hexagonal ZrHfN2 (P-6m2, hexagonal) by DFT-PBE -> density 10.38 g/cc, mean NN distance 2.278 Å, lattice constant a 3.171 Å, c-axis lattice parameter 21.88 Å